compound & symmetry & theory & result \\
\hline
AlGa$_{2}$Mn$_{3}$ & Cmmm, #65 & r2SCAN & shear modulus 71.4 GPa; Young's modulus 173 GPa; Poisson ratio 0.21; density 6.54 g/cm³; hydrostatic bulk modulus 100 GPa; universal anisotropy index 0.64 \\
LaMg3Ag2 & P6/mmm & r2SCAN & permittivity at 633 nm (ε1) -13; permittivity at 633 nm (ε2) 13 \\